Computed values

When a metal with a share of the trapped electrons at interstitial H (charge -1; with two electrons trapped on metals) in amorphous oxide of In and Zn in the atomic ratio 2:1 is calculated with HSE06 ΔSCF on r2SCAN geometries (remark: not checked against measurements; a learned potential made the glass; most sites may ionize in a larger cell; some sites aren't minima in HSE06; some sites include a lasting rearrangement of the glass; most sites are probably less stable than at charge +1), the 1-standard-deviation spread of the Zn 2p XPS chemical shift over the 6 sites at which that atom is zinc is 0.29 eV.
When the reaction N2H4* → NH2NH* + H* on Ru(0001) precovered with 2.9 tmm per nm² (1.02 nm² cell, tmm: trimethylenemethane) is calculated with r2SCAN+rVV10//rev-vdW-DF2 (remark: the same calculation in rev-vdW-DF2 missed its lab check on clean surfaces' barriers), the transition-state energy relative to the adsorbed reactant is 0.77 eV, the reverse activation barrier from the separately adsorbed products is 1.41 eV and the transition-state destabilization relative to the clean surface, both energies referenced to the gas (positive = less stable) is 0.85 eV.
We ran r²SCAN on an O atom (bonded to 1 In, 2 Ga and 1 Zn; 3.61 Å from the defect) at interstitial H (charge -1; as H on metal; nearest metals Zn at 1.7 Å, Ga at 1.9 Å, Zn at 2.4 Å, Ga at 2.5 Å and In at 3.4 Å) in amorphous 1:2:1 indium-gallium-zinc oxide (remark: such values missed their lab check; a learned potential made the glass; usually not the lowest form at this charge) and found that its oxygen-17 quadrupolar coupling C_Q is -2.44 MHz and its electric-field-gradient (EFG) asymmetry η is 0.55.
When a CN adlayer on Al-terminated D0₂₃ ZrAl3(110) (surface cell area 1.47 nm²) is calculated with rev-vdW-DF2 (remark: not checked against measurements), the adlayer formation energy per adsorbate at 0.7 nm⁻², from CH4(g), NH3(g) and H2(g) is 1.96 eV and the adlayer formation energy per adsorbate at 2.7 nm⁻², from CH4(g), NH3(g) and H2(g) is 1.96 eV.
We ran CCSD(T)//ωB97X-D3(BJ) on the protolytic elimination of CH4 from SiHI(CH3)2 + HI to form SiHI2CH3 in the gas phase and found that its H(products) − H(reactants) at 298 K is -77.0 kJ mol⁻¹.
We ran RPBE//rev-vdW-DF2 on the reaction Si2Cl6* → 2 SiCl3* on Si-terminated CoSi2(111) precovered with 2.7 (EtCp) per nm² (surface cell area 1.49 nm²) (remark: only an estimate, as no saddle converged; the reactant is unbound in this method, so this means little) and found that its transition-state energy relative to the adsorbed reactant is 2.38 eV.
We ran rev-vdW-DF2 on r2SCAN+rVV10 geometries on a single C atom on free-standing single-layer 1H-WSe2 with a monovacancy in the upper Se plane (remark: r2SCAN+rVV10 missed the one such barrier measured; bonds of the sheet break open; only between two bound sites, not for getting free; partly strain, at r2SCAN+rVV10's lattice constant) and found that its barrier to pass through the sheet from where it lands, from above is 4.90 eV and its barrier to pass through the sheet from where it lands, from below is 0.74 eV.
When an O atom (bonded to 3 In and 1 Ga; to 2 In and 1 Ga without the defect; 2.40 Å from the defect) at interstitial H (charge -1; as H on metal; nearest metals Ga at 1.8 Å, In at 2.0 Å, In at 2.1 Å, Ga at 3.0 Å and Ga at 3.6 Å) in amorphous oxide of In and Ga in the atomic ratio 1:2 is calculated with HSE06 on r2SCAN geometries (remark: such values missed their lab check; a learned potential made the glass; usually not the lowest form at this charge), the oxygen-17 quadrupolar coupling C_Q is 2.71 MHz.
When Si_Mo substitution at the coincidence-site-lattice interface between tetragonal MoSi2(110) and β-Si3N4(0001) (single antisite per 0.53 nm², domain-matched 3:1 in surface cells, rotated 29.9°, residual strain of 3.1% and 2.8% in the Si3N4) is calculated with RPBE (remark: not checked against measurements; an idealized interface, with no sites tried inside the Si3N4; the two sides sheared, so it depends on the coverage), the energy change on moving the solute from a substitutional site in bulk MoSi2 to the most stable segregation site is -3.91 eV.
We ran HSE06 on a carbon–germanium defect pair (C_O–Ge_Al) in α-Al2O3 (charge 0, spin 1/2, about C1 symmetry, nucleus: Al with 5 O at 1.88 to 2.03 Å and 1 C at 1.91 Å, 1.91 Å from the atom with the most spin) and found that its aluminum-27 nuclear quadrupole coupling eQV_zz/h is -13.4 MHz, its EFG asymmetry (Vxx − Vyy)/Vzz is 0.20, its ∫(ρ↑ − ρ↓) dV over the atom's Voronoi cell is 0.010 electrons, its s-orbital spin population in the atom's PAW sphere is -0.003 electrons, its PAW-sphere p spin population of the atom is -0.001 electrons and its d-projected spin magnetization within the atom's PAW sphere is 0.004 electrons.
When the reaction O-H* + MoO2Cl2 → O-MoO2Cl* + HCl (first ligand exchange) on hydroxylated monoclinic ZrO2(-111), with 2.3 terminal OH, 2.3 bridging OH and 2.3 H2O per nm² (1.33 nm² supercell) is calculated with r2SCAN+rVV10 (remark: includes a rearrangement of the surface; other bonds change too), the ΔZPE_ads (pre-reaction state) is 0.03 eV.
When the surface reaction SiH3CH3(ad) → SiH2CH3(ad) + H(ad) on the Si termination of C54-TiSi2(111) in the presence of 8.8 preadsorbed Br atoms per nm² (surface cell area 1.36 nm²) is calculated with optB88-vdW//rev-vdW-DF2 (remark: the same calculation in rev-vdW-DF2 missed its lab check on clean surfaces' barriers; the surface itself rearranges; an adsorbed state may be short-lived; the layer has a lower arrangement that the search missed; the search may have missed a lower arrangement of the layer; may include a further rebuilding of the surface; the layer is metastable), the transition-state energy relative to the adsorbed reactant is 1.07 eV.
When Ir migration by the vacancy mechanism in Nb4N3 (space group I4/mmm) (on Nb's site, paired with a vacancy of Nb) is calculated with PBEsol on r2SCAN geometries (remark: not checked against measurements; activation energies built on it missed their lab check), the migration barrier within the (001) plane is 3.73 eV, the Em (3D), upper bound is 4.34 eV and the maximum saddle-point energy of the dopant-moving jumps, with the lowest dopant–vacancy pair as zero is 2.11 eV.
When W migration by the vacancy mechanism in RhSi (space group Pnma) (on Rh's site, paired with a vacancy of Rh, axes b < a < c, rich limits set by the pure elements or spontaneous vacancies, ignoring other compounds) is calculated with RPBE on r2SCAN geometries (remark: the same calculation in r2SCAN missed its lab check; an upper bound; diffusion in real samples may be far faster), the activation energy of diffusion with equilibrium vacancies, Rh-rich is 5.01 eV and the activation energy of diffusion with equilibrium vacancies, Si-rich is 3.43 eV.
When Mg_i migration in Ta2N (space group #162) is calculated with r²SCAN, the Bader charge on Mg at the saddle point is 1.32 e, the local magnetic moment on Mg in the transition state is 0 Bohr magnetons, the relaxation volume at the saddle point is 16.3 Å^3, the minimum Mg-Ta distance at the transition state is 2.24 angstrom and the minimum Mg-N distance at the transition state is 2.67 angstrom.
We ran HSE06 on r2SCAN geometries on a Ga atom (bonded to 4 O; 3.98 Å from the defect) at interstitial H (charge -1; as a hydroxyl; nearest metals Zn at 2.3 Å, Ga at 2.3 Å, Ga at 2.4 Å, Ga at 2.7 Å and Ga at 3.0 Å) in amorphous oxide of Ga and Zn in the atomic ratio 5:1 (remark: such values missed their lab check; a learned potential made the glass; metals trap two of the electrons; includes a lasting rearrangement of the glass) and found that its NQCC C_Q for Ga-71 is -19.7 MHz.
When an N atom (in C12H35HfN4; bonded to 2 C and Hf) of reacted Hf(NEtMe)4 (turned into C12H35HfN4 (with H3 from the slab, on O)) on TiN(111) with a complete O monolayer at the would-be N positions and 1/3 ML of H bound to O (adsorbed at an areal density of 0.62/nm²) is calculated with r2SCAN on r2SCAN+rVV10 geometries (remark: an idealized termination; other products may be lower), the Bader charge on N in the ground state is -1.26 e.
We ran r2SCAN with half a core hole on an O atom (neighbours Ga at 1.79 Å (which has 4 O), In at 2.00 Å (4 O); 2.5 Å from the defect) at an O vacancy (charge +2; the missing O was bonded to 4 Ga; nearest metals Ga at 2.2 Å, Ga at 2.3 Å, Ga at 3.1 Å, Ga at 3.1 Å and Ga at 3.1 Å) in amorphous oxide of In and Ga in the atomic ratio 1:5 (1 eV broadening applied, energy calibrant: measured ZnO peak) (remark: not checked against measurements; a learned potential made the glass; includes a lasting rearrangement of the glass) and found that its O K-edge XANES peak height (absolute cross section, peak 1 of 5) is 0.59 Mb, its peak absorption cross section at the oxygen K edge (2nd peak out of 5) is 0.75 Mb, its O K-edge absorption cross section at the 3rd of 5 peaks is 0.78 Mb, its peak absorption cross section σ_peak at the oxygen K edge (4th peak out of 5) is 0.83 Mb and its peak absorption cross section σ_peak at the oxygen K edge (5th peak out of 5) is 0.42 Mb.
When the aqueous cleavage of the In-As bond of In(OH)2(H2O)-AsH2 (a cluster model of InAs) by OH⁻ (6 further explicit waters, etchant at 1 mol/L, an alternative to the lowest path found, hydrolysis) is calculated with r2SCAN-D4/SMD//B3LYP-D4 (remark: this method missed its lab check; the vibrations don't confirm a saddle; the metal has fewer neighbors than in many solids, so may react far more easily than its film; the metal may hold too few waters; ωB97M-V's barriers on metals are below measured ones), the overall free-energy barrier ΔG‡ (25 °C, largest climb from the reactants or any earlier minimum) is 110.6 kJ mol⁻¹.
We ran HSE06 on r2SCAN geometries on the recoil ejection of HfF3 from the surface of rearranged form of bare monoclinic HfO2(001), then modified (O replaced by 2 F: 2.8 per nm²) (kick along the outward normal to the group HfF3 as a whole with ligands that it shared with its neighbours, which has 4 Hf-O and 3 F-Hf bonds to the surface and whose Hf lies 1.60 Å below the highest atom, 1.06 nm² cell at 0 K) (remark: not checked against measurements) and found that its frozen-fragment dissociation energy for loss of neutral HfF3 is 16.13 eV.
When P at the Σ7 (321)[-111] symmetric tilt grain boundary in fcc Ir (1.21 solute atoms per nm²) is calculated with PBEsol (remark: the same calculation in r2SCAN missed its lab check), the impurity segregation energy at its preferred segregation site, relative to its preferred site in bulk iridium (negative if bound) is -1.94 eV.
We ran r²SCAN on B interstitial close to the Si(001)/Si4O5N2 interface (0.5 Å into the amorphous Si4O5N2 from interface 2, bonded to 1 O + 2 Si at charge +1, bonded to 1 N + 1 O + 1 Si at charge -1, Fermi level at the VBM of Si, against α-rhombohedral B) (remark: one site in one model; its depth differs with its charge; not checked against measurements) and found that its ΔHf (q = +1) is 1.57 eV.
We ran r2SCAN+rVV10 on 21.7 O per nm² adsorbed on fully H-capped Ge(111) (one H on every topmost Ge) (1.25 nm² surface cell) (remark: a rebuilt layer, which a real surface needn't reach) and found that its mean Bader net atomic charge of added oxygen atoms bonded to 1 germanium and 1 hydrogen is -1.24 e, its mean O-Ge bond length for added O bonded to 1 Ge and 1 H is 1.744 angstrom and its O–H bond length averaged over added O with 1 Ge and 1 H neighbours is 0.981 angstrom.
When zinc at a substitutional site in cubic diamond (C) (spin magnetic moments of 1 and 0 μB in charge states -1 and -2, respectively) is calculated with DD-r2SCAN (remark: such values missed their lab check), the reorganisation energy λ for q = -1, starting at the q = -2 equilibrium geometry is 0.16 eV, the HR factor, q = -1, starting at the q = -2 geometry is 2.6, the effective mode energy in charge state -1, one-dimensional -1/-2 configuration coordinate is 61 meV, the reorganisation energy λ for q = -2, starting at the q = -1 equilibrium geometry is 0.16 eV, the HR factor, q = -2, starting at the q = -1 geometry is 2.5 and the effective mode energy in charge state -2, one-dimensional -1/-2 configuration coordinate is 64 meV.